Calculated properties

crystal  symmetry  system  functional  remark  result
MgZnSSe  No. 6  -1.6% biaxial strain parallel to (001)  N12  -  direction-averaged optical dielectric constant 5.129; isotropically averaged refractive index n(λ → ∞) 2.265
CsAgCdS₂  No. 119  -  DFT (PBEsol)  doubtful  direction-averaged optical dielectric constant 5.954; isotropically averaged refractive index n(λ → ∞) 2.440
RbMgBiCl6  P312  -  AK13  -  direction-averaged optical dielectric constant 2.476; strong-absorption onset (α = 10 μm⁻¹) 4.896 eV; R(589 nm) 6.817 %; refractive index n (λ = 589 nm) 1.707; extinction coefficient at 589 nm 0.000; refractive index n (λ = 193 nm) 1.596
CH₃N₃O₂Se  No. 2  -  SG4  -  direction-averaged optical dielectric constant 2.776; isotropically averaged refractive index n(λ → ∞) 1.666
KGeP  No. 186  -  HLE16  -  direction-averaged optical dielectric constant 6.966; isotropically averaged refractive index n(λ → ∞) 2.639
InGaCdO₄  No. 160  in the InGaZnO₄ lattice  DFT (PBEsol)  doubtful  direction-averaged optical dielectric constant 4.718; isotropically averaged refractive index n(λ → ∞) 2.172
CaTiIrAl  No. 216  -  DFT (PBEsol)  doubtful  direction-averaged optical dielectric constant 26.73; isotropically averaged refractive index n(λ → ∞) 5.170
YAgTe₂  No. 12  -  DFT (PBEsol)  doubtful  direction-averaged optical dielectric constant 11.93; isotropically averaged refractive index n(λ → ∞) 3.454
Ca₂AuP  No. 160  -  DFT (PBEsol)  doubtful  direction-averaged optical dielectric constant 13.75; isotropically averaged refractive index n(λ → ∞) 3.708
BaSr₂Bi₂O₆  No. 139  -  DFT (PBEsol)  doubtful  direction-averaged optical dielectric constant 6.213; isotropically averaged refractive index n(λ → ∞) 2.493
LuGaO₃  No. 12  -  DFT (PBEsol)  -  direction-averaged optical dielectric constant 4.359; isotropically averaged refractive index n(λ → ∞) 2.088
NaScBi₂O₆  No. 146  -  DFT (PBEsol)  doubtful  direction-averaged optical dielectric constant 6.983; isotropically averaged refractive index n(λ → ∞) 2.643